Calculated properties

InGaZnO<sub>4</sub> in the amorphous state, Zn atom (bonded to 4 O; 3.72 Å from the defect) at an O vacancy (charge 0; the missing O was bonded to 1 In, 1 Ga and 1 Zn; nearest metals Ga at 1.7 Å, Zn at 1.8 Å, In at 2.4 Å, Zn at 3.2 Å and In at 3.4 Å) | r²SCAN (remark: not checked against measurements; a learned potential made the glass; with the core hole its sign may differ) | initial-state Zn 1s binding-energy shift (relative to its element's mean in the defect-free film): 0.03 eV | initial-state Zn 1s binding-energy shift (relative to the same atom without the defect): -0.04 eV
a-InZnO (In:Zn = 1:3), Zn atom (bonded to 4 O; 2.87 Å from the defect) at interstitial H (charge -1; as H on metal; nearest metals Zn at 1.7 Å, Zn at 1.8 Å, In at 2.7 Å, Zn at 2.7 Å and Zn at 2.9 Å) | r²SCAN (remark: not checked against measurements; a learned potential made the glass; usually not the lowest form at this charge; without the cell's charged background, about 0.2 eV higher per unit of positive charge; with the core hole its sign may differ) | initial-state Zn 1s binding-energy shift (relative to its element's mean in the defect-free film): -0.07 eV | initial-state Zn 1s binding-energy shift (relative to the same atom without the defect): -0.21 eV
a-InZnO (In:Zn = 1:2), Zn atom (bonded to 5 O; to 4 O without the defect; 3.27 Å from the defect) at interstitial H (charge -1; as H on metal; nearest metals Zn at 1.6 Å, In at 2.3 Å, In at 2.5 Å, Zn at 2.8 Å and In at 3.1 Å) | r²SCAN (remark: not checked against measurements; a learned potential made the glass; the structure isn't a minimum in HSE06; usually not the lowest form at this charge; includes a lasting rearrangement of the glass; without the cell's charged background, about 0.2 eV higher per unit of positive charge; with the core hole its sign may differ) | initial-state Zn 1s binding-energy shift (relative to its element's mean in the defect-free film): -0.17 eV | initial-state Zn 1s binding-energy shift (relative to the same atom without the defect): 0.24 eV
amorphous In-Ga-Zn oxide (In:Ga:Zn = 5:1:6), Zn atom (bonded to 3 O; to 4 O without the defect; 1.53 Å from the defect) at an O vacancy (charge 0; the missing O was bonded to 1 In, 1 Ga and 1 Zn; nearest metals Zn at 1.5 Å, Ga at 1.7 Å, In at 2.7 Å, Zn at 3.2 Å and Zn at 3.4 Å) | r²SCAN (remark: not checked against measurements; a learned potential made the glass; it may ionize in a larger cell; with the core hole its sign may differ) | initial-state Zn 1s binding-energy shift (relative to its element's mean in the defect-free film): 0.38 eV | initial-state Zn 1s binding-energy shift (relative to the same atom without the defect): 0.42 eV
a-InZnO (In:Zn = 1:5), Zn atom (bonded to 4 O; 2.90 Å from the defect) at an O vacancy holding one H (charge +1; as H on metal; the missing O was bonded to 4 Zn; nearest metals Zn at 1.8 Å, Zn at 1.8 Å, Zn at 2.4 Å, Zn at 2.9 Å and Zn at 3.1 Å) | r²SCAN (remark: not checked against measurements; a learned potential made the glass; without the cell's charged background, about 0.2 eV higher per unit of positive charge; with the core hole its sign may differ) | initial-state Zn 1s binding-energy shift (relative to its element's mean in the defect-free film): -0.18 eV | initial-state Zn 1s binding-energy shift (relative to the same atom without the defect): -0.44 eV
amorphous InGaZnO_x (In/Ga/Zn molar ratio 1/1/4), Zn atom (bonded to 4 O; 3.80 Å from the defect) at an O vacancy holding one H (charge -1; as H on metal; the missing O was bonded to 1 In, 1 Ga and 2 Zn; nearest metals Zn at 1.6 Å, In at 1.6 Å, Zn at 2.1 Å, Zn at 2.4 Å and Ga at 2.9 Å) | r²SCAN (remark: not checked against measurements; a learned potential made the glass; it may ionize in a larger cell; metals trap two of the electrons, and in HSE06 such forms are almost never as stable as charge +1; without the cell's charged background, about 0.2 eV higher per unit of positive charge; with the core hole its sign may differ) | initial-state Zn 1s binding-energy shift (relative to its element's mean in the defect-free film): 0.15 eV | initial-state Zn 1s binding-energy shift (relative to the same atom without the defect): 0.15 eV
amorphous InGaZnO_x (In/Ga/Zn molar ratio 1/3/6), Zn atom (bonded to 4 O; 3.03 Å from the defect) at an O vacancy (charge 0; the missing O was bonded to 2 Ga and 1 Zn; nearest metals Ga at 1.3 Å, Ga at 1.3 Å, Zn at 3.0 Å, Zn at 3.0 Å and Zn at 3.5 Å) | r²SCAN (remark: not checked against measurements; a learned potential made the glass; includes a lasting rearrangement of the glass; with the core hole its sign may differ) | initial-state Zn 1s binding-energy shift (relative to its element's mean in the defect-free film): -0.02 eV | initial-state Zn 1s binding-energy shift (relative to the same atom without the defect): -0.08 eV
a-GaZnO (Ga:Zn = 1:5), Zn atom (bonded to 4 O; 3.79 Å from the defect) at an O vacancy (charge 0; the missing O was bonded to 1 Ga and 2 Zn; nearest metals Ga at 1.6 Å, Zn at 1.6 Å, Zn at 1.7 Å, Zn at 3.2 Å and Ga at 3.3 Å) | r²SCAN (remark: not checked against measurements; a learned potential made the glass; with the core hole its sign may differ) | initial-state Zn 1s binding-energy shift (relative to its element's mean in the defect-free film): -0.64 eV | initial-state Zn 1s binding-energy shift (relative to the same atom without the defect): 0.07 eV
amorphous InGaZnO_x (In/Ga/Zn molar ratio 5/1/3), Zn atom (bonded to 4 O; 3.89 Å from the defect) at an O vacancy (charge 0; the missing O was bonded to 2 In, 1 Ga and 1 Zn; nearest metals In at 1.6 Å, In at 2.0 Å, Zn at 2.5 Å, Ga at 2.8 Å and Zn at 3.6 Å) | r²SCAN (remark: not checked against measurements; a learned potential made the glass; with the core hole its sign may differ) | initial-state Zn 1s binding-energy shift (relative to its element's mean in the defect-free film): 0.06 eV | initial-state Zn 1s binding-energy shift (relative to the same atom without the defect): -0.12 eV
amorphous In-Ga-Zn oxide (In:Ga:Zn = 1:1:2), Zn atom (bonded to 4 O; 2.85 Å from the defect) at interstitial H (charge +1; as a hydroxyl; nearest metals Ga at 2.3 Å, Zn at 2.4 Å, Ga at 2.7 Å, Zn at 2.9 Å and Ga at 3.6 Å) | r²SCAN (remark: not checked against measurements; a learned potential made the glass; without the cell's charged background, about 0.2 eV higher per unit of positive charge; with the core hole its sign may differ) | initial-state Zn 1s binding-energy shift (relative to its element's mean in the defect-free film): -0.12 eV | initial-state Zn 1s binding-energy shift (relative to the same atom without the defect): -0.04 eV
amorphous In-Zn oxide (In:Zn = 1:1), Zn atom (bonded to 4 O; 3.14 Å from the defect) at an O vacancy holding two H (charge 0; as two H on metals; the missing O was bonded to 2 In and 1 Zn; nearest metals Zn at 1.9 Å, In at 2.0 Å, In at 2.1 Å, In at 3.1 Å and In at 3.4 Å) | r²SCAN (remark: not checked against measurements; a learned potential made the glass; includes a lasting rearrangement of the glass; with the core hole its sign may differ) | initial-state Zn 1s binding-energy shift (relative to its element's mean in the defect-free film): -0.03 eV | initial-state Zn 1s binding-energy shift (relative to the same atom without the defect): 0.08 eV
amorphous InGaZnO_x (In/Ga/Zn molar ratio 2/1/1), Zn atom (neighbours O at 1.98, 2.00 and 2.01 Å; H at 1.64 Å; nearest metal Zn at 2.96 Å; 1.64 Å from the defect) at interstitial H (charge -1; as H on metal; nearest metals Zn at 1.6 Å, In at 2.0 Å, In at 2.4 Å, Zn at 2.8 Å and Ga at 3.7 Å) | r²SCAN (remark: not checked against measurements; a learned potential made the glass; usually not the lowest form at this charge; includes a lasting rearrangement of the glass; without the cell's charged background, about 0.2 eV higher per unit of positive charge; with the core hole its sign may differ) | initial-state Zn 1s binding-energy shift (relative to its element's mean in the defect-free film): 0.32 eV | initial-state Zn 1s binding-energy shift (relative to the same atom without the defect): 0.25 eV
amorphous InGaZnO_x (In/Ga/Zn molar ratio 1/3/2), Zn atom (bonded to 3 O and 1 H; to 3 O without the defect; 1.69 Å from the defect) at interstitial H (charge -1; as H on metal; nearest metals Zn at 1.7 Å, Zn at 1.7 Å, Zn at 2.4 Å, Zn at 3.1 Å and In at 3.1 Å) | r²SCAN (remark: not checked against measurements; a learned potential made the glass; usually not the lowest form at this charge; without the cell's charged background, about 0.2 eV higher per unit of positive charge; with the core hole its sign may differ) | initial-state Zn 1s binding-energy shift (relative to its element's mean in the defect-free film): 0.41 eV | initial-state Zn 1s binding-energy shift (relative to the same atom without the defect): -0.25 eV
amorphous InGaZnO_x (In/Ga/Zn molar ratio 4/2/3), Zn atom (with a share of the trapped electrons; neighbours O at 1.94, 2.11 and 2.11 Å; nearest metal Ga at 2.46 Å; 4.82 Å from the defect) at interstitial H (charge -1; as a hydroxyl; nearest metals In at 2.3 Å, In at 2.5 Å, Zn at 2.5 Å, In at 2.6 Å and In at 2.8 Å) | r²SCAN (remark: not checked against measurements; a learned potential made the glass; metals trap two of the electrons, and in HSE06 such forms are almost never as stable as charge +1; without the cell's charged background, about 0.2 eV higher per unit of positive charge; with the core hole its sign may differ) | initial-state Zn 1s binding-energy shift (relative to its element's mean in the defect-free film): 0.99 eV | initial-state Zn 1s binding-energy shift (relative to the same atom without the defect): 0.50 eV
a-GaZnO (Ga:Zn = 1:2), Zn atom (bonded to 4 O; 3.62 Å from the defect) at an O vacancy holding one H (charge -1; as H on metal; the missing O was bonded to 2 Ga and 1 Zn; nearest metals Ga at 1.6 Å, Ga at 1.7 Å, Zn at 2.1 Å, Zn at 2.6 Å and Zn at 3.5 Å) | r²SCAN (remark: not checked against measurements; a learned potential made the glass; metals trap two of the electrons, and in HSE06 such forms are almost never as stable as charge +1; without the cell's charged background, about 0.2 eV higher per unit of positive charge; with the core hole its sign may differ) | initial-state Zn 1s binding-energy shift (relative to its element's mean in the defect-free film): -0.08 eV | initial-state Zn 1s binding-energy shift (relative to the same atom without the defect): -0.12 eV